Computed values

Q: What does HSE06 on r²SCAN geometries give for SiGe (F-43m) with 6.25% of the Ge atoms replaced by Bi (1.5×10²¹ cm⁻³) (ordered alloy supercell, periodic charge-neutral doping, pristine r2SCAN lattice constants, SOC not included) (remark: this method missed its lab check)?
A: The rigid-band electron optical effective mass of the undoped host at equal carrier density is 0.380 m_0 and the unscreened ħω_p (undoped host, rigid bands, same electron concentration) is 2.31 eV.

Q: What does PW6B95-D3(BJ)//ωB97X-D3(BJ) give for the product complex for the gas-phase ligand-exchange reaction HfI4 + Si2H6 → HfHI3 + SiH3SiH2I (multiplicity: singlet) (remark: not checked against measurements)?
A: The H − H(separated reactants) at 298 K is 56.4 kJ mol⁻¹.

Q: What does HSE06 on r²SCAN geometries give for a Zn atom (bonded to 4 O; 3.96 Å from the defect) at an O vacancy holding two H (charge +2; as one H on metal and a hydroxyl; the missing O was bonded to 1 In, 1 Ga and 2 Zn; nearest metals Ga at 1.8 Å, In at 2.1 Å, Zn at 2.4 Å, Zn at 2.5 Å and In at 3.5 Å) in amorphous InGaZnO4 quenched at 270 K/ps (remark: such values missed their lab check; a learned potential made the glass)?
A: The ⁶⁷Zn quadrupolar coupling constant C_Q is 24.1 MHz.

Task: estimate the RPBE//rev-vdW-DF2 result for RuCp adsorbed on Ru/Si-terminated CsCl-type RuSi(110) (remark: the same calculation in rev-vdW-DF2 missed its lab check).
Answer: formation energy with Ru(s), CH4(g) and H2(g) as reference states 6.50 eV